Simulation summary

harmonic transition-state theory on optB88-vdW//rev-vdW-DF2 run on surface reaction CH₃OH_ads → CH₃O_ads + H_ads on Ru(0001) with 2.9 × 10¹⁴ cm⁻² of preadsorbed PF₃, periodic surface cell of 1.02 square nanometres (remark: the same calculation in rev-vdW-DF2 missed its lab check on clean surfaces' barriers; any barrier to entering the layer is left out) finished: log10 γ (reaction probability per gas-phase collision with the surface, no blocking by the layer, 300 °C) = -1.8
ωB97X-D3(BJ) run on gas-phase reaction Ta(CH₃)₃Cl₂ + HBr → Ta(CH₃)₃BrCl + HCl finished: Δ‡S at 298 K and 1 bar (singlet PES, referenced to separated reactants) = -161.5 J/(mol K), vibrational zero-point component of Δ‡H on the singlet PES referenced to the separated reactants = 4.2 kJ/mol
ωB97X-D3(BJ) run on gaseous NbCl4(OiPr)⁺, doublet, cation of: tetrachloro(isopropoxo)niobium (remark: the ion is at best metastable) finished: shortest Nb–Cl bond length (central atom to ligand) = 2.230 Å, largest Nb–Cl separation between centre and ligand = 2.421 Å, Nb-O internuclear distance = 1.748 Å, smallest Cl–Nb–Cl bond angle = 63 °, largest angle subtended at Nb by two Cl atoms = 143 °, narrowest Cl–Nb–O angle = 105 °
RPBE run on single Ni atom adsorbed at the B step edge (triangular microfacet) of Mg(0001) (remark: the adatom is metastable, as it's lower once it enters or rearranges the surface) finished: adsorption energy difference between the foot of the step and the terrace (step minus terrace, negative if the step is favored) = -0.797 eV
HSE06 run on ordered Hf₀.₅Zr₀.₅O₂ (space group Pc), substitutional cobalt impurity at the hafnium site, polar orthorhombic phase, Hf and Zr in alternate (001) planes, charge -1, spin 2, about C1 symmetry, nucleus: O with 2 Zr at 2.00 to 2.13 Å and 1 Co at 2.01 Å, 2.01 Å from the atom with the most spin finished: isotropic part of the ¹⁷O hyperfine tensor = -14.7 MHz, ¹⁷O dipolar hyperfine coupling T (A∥ = a_iso + 2T) = -4.95 MHz, oxygen-17 quadrupole coupling constant (QCC) = -2.77 MHz, asymmetry parameter of the electric-field-gradient (EFG) tensor = 0.83, net spin within the atom's Voronoi cell = 0.116 electrons, s-projected spin magnetization within the atom's PAW sphere = 0.008 electrons
harmonic transition-state theory on rev-vdW-DF2 run on elementary step RuCl₄* → RuCl₃* + Cl* on the Al termination of RuAl(100) at 16.7 nm⁻² H precoverage, periodic surface cell of 1.07 square nanometres (remark: this method missed its lab check on clean surfaces' barriers; the layer rearranges into a higher form than its reference, and a lower one may exist; any barrier to entering the layer is left out; may be too fast, as any rise to the separated fragments isn't counted) finished: log10 γ (reaction probability per gas-phase collision with the surface, no blocking by the layer, 300 °C) = 0.0
PBEsol ΔSCF on r²SCAN+rVV10 geometries run on clean NiSi(010) (Pnma setting, b the shortest axis), N atom (in C8H24N4Ta; bonded to 2 C and Ta, and to Si of the surface) of reacted Ta(NMe2)5 (split into C8H24N4Ta (on Ni and Si) and C2H6N (on Ni and Si)), 0.44 nm⁻² coverage (remark: its lab check passed, but had no case like this; the thin slab distorts; the surface is metastable, as it has a lower form; other products may be lower) finished: N 1s binding energy (referenced to the Fermi level, calibrated to one measured line) = 399.84 eV
LAK on r²SCAN geometries run on amorphous In-Zn-O with In:Zn = 2:1, O atom (neighbours Zn at 1.94 Å (which has 4 O), Zn at 1.98 Å (4 O), In at 2.04 Å (5 O); 3.44 Å from the defect) at interstitial H (charge -1; as H on metal; nearest metals Zn at 1.7 Å, In at 1.9 Å, Zn at 2.8 Å, Zn at 3.0 Å and Zn at 3.4 Å) (remark: such values missed their lab check; a learned potential made the glass; usually not the lowest form at this charge; includes a lasting rearrangement of the glass) finished: ¹⁷O quadrupolar coupling constant C_Q = 4.38 MHz, EFG tensor asymmetry = 0.78
r²SCAN on HSE06 geometries run on rutile O₂Ti, substitutional magnesium impurity at the titanium site neighboring a hydrogen interstitial defect, charge 0, spin 1/2, about C1 symmetry, nucleus: Ti with 6 O at 1.84 to 2.09 Å, 2.09 Å from the atom with the most spin (remark: this charge is never the stable one) finished: nuclear quadrupole coupling constant CQ of ⁴⁷Ti = -19.9 MHz, net spin within the atom's Voronoi cell = -0.021 electrons
rev-vdW-DF2 run on SiH₃SiH₂SiH₂* on Si-terminated TaSi₂(101̄2) precovered with 11.8 Si*/nm², periodic surface cell of 1.53 square nanometres (remark: this method missed its lab check on clean surfaces; an adsorbed state may be short-lived) finished: adsorption energy difference from the bare surface (positive if weaker) = 0.57 eV
r²SCAN+rVV10 run on α-cristobalite SiO2(101) with 4.9 single silanols per nm², band of the Si-O stretch of OH bonded to Hf and Si (one mode per cell) at the reacting site after the step O-Hf(C5H5)(OH)2* + H2O → O-Hf(OH)3* + CpH (earlier: HfCp(NMe2)3 binds at O-H and loses NMe2 as HNMe2, then H2O replaces the grafted group's NMe2 with OH, releasing HNMe2 (twice)), 1.6 nm² cell (remark: not checked against measurements; the product may have lower forms) finished: infrared intensity I⊥ (per cell, field perpendicular to the surface plane) = 7.3 km/mol
HSE06 on r²SCAN geometries run on amorphous In-Ga-O with In:Ga = 1:5, In atom (neighbours O at 2.10, 2.15, 2.18, 2.18, 2.21 and 2.42 Å; nearest metal Ga at 2.98 Å; 3.75 Å from the defect) at an O vacancy holding one H (charge 0; as H on metal; the missing O was bonded to 3 Ga; nearest metals Ga at 2.1 Å, Ga at 2.3 Å, Ga at 2.5 Å, Ga at 3.2 Å and In at 3.4 Å) (remark: not checked against measurements; a learned potential made the glass; this method's Ga and In couplings were 30 to 70% too small in two measured radicals; the isotropic part lacks core polarization; this form is never the stable one in HSE06) finished: ¹¹⁵In hyperfine tensor average (Axx + Ayy + Azz)/3 = 63.9 MHz, weakest principal hyperfine coupling to the indium-115 nucleus = 63.0 MHz, principal value of A(¹¹⁵In) with the second-largest magnitude = 63.4 MHz, ¹¹⁵In hyperfine interaction along the principal axis of strongest coupling = 65.4 MHz
G0W0@ωB97X-D3(BJ)//ωB97X-D3(BJ) run on gaseous SnMe(NMe2)3, name: tris(dimethylamido)(methyl)tin finished: binding energy of occupied level 1 counted down from the HOMO, degenerate levels counted once = 7.8 eV
PBE0-D3(BJ)//ωB97X-D3(BJ) run on gas-phase reaction Co(CH₂CHCH₂)(CO)₃ + HI → CoI(CO)₃ + CH₃CHCH₂ (remark: the same calculation in ωB97M-V missed its lab check on activation energies) finished: activation enthalpy ΔH‡ at 298 K for the singlet pathway from isolated reactants = 61.3 kJ/mol
r²SCAN with HSE06 band edges run on ordered Mg₀.₁₂₅Zn₀.₈₇₅Se (space group F4̄3m), substitutional rhenium impurity at the zinc site, ordered alloy, Wyckoff position 4b coordinated by 4 Se atoms at 2.47 Å on average, using elemental reservoirs (remark: not checked against measurements) finished: formation energy with the Fermi level at midgap = 4.33 eV, most stable charge state with the Fermi level at midgap = 1 e
TASK on r²SCAN+rVV10 geometries run on wurtzite Al₀.₆₇Sc₀.₃₃N(0001) grown on Pt(111) and capped with W(110), under short-circuit conditions, 8 cation planes thick, ordered alloy with zigzag chains of the rarer cation, fcc Pt and bcc W strained to fit the film, abrupt single-domain model (remark: not checked against measurements; an electrode reconstructed) finished: difference in electron barrier height averaged over both contacts (upward minus downward polarisation) = 0.02 eV
r²SCAN run on wurtzite AlN with Zr on 6.25% of the cation sites and compensating vacancies on 2.08% of the cation sites, (0001) film at -1% biaxial strain, one quasi-random Al44Zr3N48 cell, uniform polarization reversal through the layered hexagonal structure (remark: the same calculation in r2SCAN+rVV10 missed its lab check; real films switch at far lower fields) finished: forward intrinsic coercive field (maximum-slope estimate from the switching path) = 34.4 MV/cm, intrinsic coercive field from the maximum slope of the switching path, backward = 34.7 MV/cm
r²SCAN+rVV10 run on Mo_5 cluster on the bare (0001) surface of hexagonal La₂O₃, lowest in energy among the heaped or upright isomers finished: minimum Mo-Mo interatomic distance in the cluster = 2.13 Å, shortest interatomic distance to O in the surface = 2.05 Å, net Bader charge of the cluster = 0.34 e, total Hirshfeld spin moment of the cluster = 0.2 Bohr magnetons, adhesion energy relative to the free cluster frozen in its supported geometry (positive = bound) = 6.18 eV
PBEsol on HSE06 geometries run on gallium nitride (GaN), substitutional cadmium impurity at the gallium site, charge 0, spin 1/2, about Cs symmetry, nucleus: Ga with 4 N at 1.94 to 1.95 Å, 1.95 Å from the atom with the most spin finished: ⁶⁹Ga nuclear quadrupole coupling eQV_zz/h = 7.79 MHz, net spin within the atom's Voronoi cell = 0.000 electrons
r²SCAN run on one additional B atom incorporated in an amorphous Ti₆₀Ni₄₀ matrix, not ZPE-corrected, mean across cells (remark: not checked against measurements; a site's energy may be too low, if the glass itself settled; a most stable site has a host atom moved to another place, and a lower one may have been missed; a learned potential made the glass) finished: E_sol per atom at the most stable site, α-rhombohedral B reference = -1.37 eV
r²SCAN run on amorphous In-Ga-Zn oxide (In:Ga:Zn = 1:1:2), In atom (bonded to 5 O; 3.69 Å from the defect) at interstitial H (charge -1; as H on metal; nearest metals Ga at 1.7 Å, Zn at 2.2 Å, In at 2.2 Å, Zn at 2.8 Å and In at 3.1 Å) (remark: such values missed their lab check, which had only other elements; a learned potential made the glass; usually not the lowest form at this charge) finished: indium-115 quadrupolar coupling C_Q = 271 MHz, EFG tensor asymmetry = 0.14
HSE06 ΔSCF on r²SCAN+rVV10 geometries run on bare zinc-blende ZnS(110), C atom (bonded to 2 O and C) of intact adsorbed acetic acid, 0.82 nm⁻² coverage (remark: not checked against measurements; less sure, as electrons probably drifted into a level that the hole pulls down) finished: C 1s core-level shift with respect to C bound to 2 O and another C in gaseous AcOH = -0.65 eV
harmonic transition-state theory on RPBE//rev-vdW-DF2 run on AlH₃* + CuI* → AlH₃I* + Cu* on Al/Cu-terminated θ-CuAl₂(101) (remark: further bonds break past the saddle) finished: base-10 logarithm of the per-site forward rate constant in s⁻¹ at 200 °C and unit coverages = 9.0, base-10 logarithm of the per-site forward rate constant in s⁻¹ at 300 °C and unit coverages = 9.6, base-10 logarithm of the per-site forward rate constant in s⁻¹ at 400 °C and unit coverages = 10.0, lg(k_rev/s⁻¹) at 300 °C, site-normalised, unit coverages = 10.9
transition-state theory with Eckart tunneling on PBE0-D3(BJ)//ωB97X-D3(BJ) run on gas-phase silylation MoHCp(CO)3 + SiH4 → MoH(SiH3)(CO)3 + CpH (remark: not checked against measurements; a lower saddle may exist) finished: log₁₀[k∞(100 °C)/(cm³ molec⁻¹ s⁻¹)] = -41.4, log₁₀[k∞(200 °C)/(cm³ molec⁻¹ s⁻¹)] = -35.3, log₁₀[k∞(300 °C)/(cm³ molec⁻¹ s⁻¹)] = -31.3, log₁₀[k∞(400 °C)/(cm³ molec⁻¹ s⁻¹)] = -28.5
HSE06 run on monoclinic O₂Zr (space group P2₁/c), substitutional platinum impurity at the zirconium site, charge -3, spin 1/2, about C1 symmetry, nucleus: Pt with 4 O at 2.02 to 2.33 Å and 1 Zr at 2.79 Å, part of the defect and with the most spin (remark: transition-metal guests' couplings missed their lab check; this charge is never the stable one; much of the isotropic part may be the PAW potential's error; the orbital term is left out, and may be large) finished: ¹⁹⁵Pt isotropic hyperfine constant = 1103 MHz
harmonic transition-state theory on rev-vdW-DF2 run on surface reaction (CH₃)₂NNH₂_ads → CH₃N(CH₂)NH₂_ads + H_ads on Rh(111) with 9.9 × 10¹⁴ cm⁻² of preadsorbed CO, periodic surface cell of 1.01 square nanometres (remark: this method missed its lab check on clean surfaces' barriers; the layer rearranges into a higher form than its reference, and a lower one may exist; any barrier to entering the layer is left out; may be too fast, as any rise to the separated fragments isn't counted) finished: log10 γ (reaction probability per gas-phase collision with the surface, no blocking by the layer, 300 °C) = 0.0
rev-vdW-DF2 run on pristine (111) facet of Au, ordered monolayer of the phosphonic acid C10H6F17O3P (R-PO(OH)2 → RPO3* + H2, R = 1H,1H,2H,2H-perfluorodecyl), 2.75 molecules per square nanometre, with 1 in the computational cell (remark: not checked against measurements; without the herringbone reconstruction) finished: energy of reaction per attached molecule starting from the unfunctionalised substrate and the gas (negative if downhill) = 0.51 eV, reaction energy per unit area relative to the uncoated surface and gas-phase molecules (negative = favorable) = 1.4 eV/nm², φ (uncoated substrate) = 5.47 eV
r²SCAN with half a core hole run on amorphous In-Zn-O with In:Zn = 1:3, O atom (of those within 4 Å) whose 1s level changes most at an O vacancy (charge +2) (remark: such values missed their lab check; a learned potential made the glass; some sites include a lasting rearrangement of the glass) finished: site-averaged O K-edge NEXAFS centroid for the 14 atoms with a first coordination shell of 1 In and 3 Zn (528–548 eV window, 1 eV broadening, calibrated to the experimental peak position of ZnO) = 538.66 eV, centre of gravity of the oxygen K-edge absorption spectrum over 528–548 eV, with 1 eV broadening and calibration to the measured peak of ZnO, averaged across the 8 sites with 4 Zn as bonded neighbours = 538.76 eV, ΔE_onset at the O K absorption edge (same atom, with defect minus without), mean over 34 sites = -0.18 eV, edge-onset shift ΔE in the O K-edge absorption spectrum versus the same atom in the defect-free host, lowest of 34 sites = -1.07 eV, change in onset energy of an atom's O K-edge absorption on introducing the defect, highest of 34 sites = 0.53 eV, standard deviation (1σ) of the O K-edge absorption onset shift over 34 sites = 0.39 eV
r²SCAN+rVV10 run on Si(110), with one H on each top Si atom, after replacing 0.8 H per nm² by I, reaction H(surface) + HI(g) → I(surface) + H2(g), 1.25 nm² cell (remark: this method missed its lab check on metals) finished: mean ΔE_rxn from zero up to this coverage = -0.89 eV
HSE06 on r²SCAN geometries run on amorphous In-Ga-Zn oxide (In:Ga:Zn = 1:2:1), O atom (bonded to 2 Ga and 1 Zn; 2.48 Å from the defect) at interstitial H (charge -1; as a hydroxyl; nearest metals Ga at 2.3 Å, Ga at 2.4 Å, In at 2.5 Å, Ga at 2.6 Å and In at 2.9 Å) (remark: such values missed their lab check; a learned potential made the glass; metals trap two of the electrons, and in HSE06 such forms are almost never as stable as charge +1; includes a lasting rearrangement of the glass) finished: ¹⁷O quadrupolar coupling constant C_Q = 6.04 MHz
PBEsol on HSE06 geometries run on zircon-type HfO₄Si, substitutional titanium impurity at the hafnium site neighboring a hydrogen interstitial defect, charge 0, spin 1/2, about C1 symmetry, nucleus: O with 1 Si at 1.62 Å, 1 Ti at 2.14 Å and 1 Hf at 2.23 Å, 2.14 Å from the atom with the most spin finished: isotropic part of the ¹⁷O hyperfine tensor = 5.54 MHz, ¹⁷O dipolar hyperfine coupling T (A∥ = a_iso + 2T) = -1.85 MHz, net spin within the atom's Voronoi cell = 0.018 electrons
r²SCAN+rVV10 run on Sn solute at the Mo(110)∥BLG coincidence-lattice interface, one solute in every 1.12 nm², 16:22 surface cells coincident, 6.2° twist, graphene lattice strained by -0.1% and -2.6% (remark: the same calculation in r2SCAN missed its lab check; an idealized interface, with no sites tried inside the graphene) finished: Rice-Wang embrittlement energy per solute atom, signed negative for embrittlers and positive for cohesion enhancers, solute ending up on the Mo fracture surface = -0.90 eV, ΔW_sep (solute on the Mo fracture surface) = -0.13 J/m^2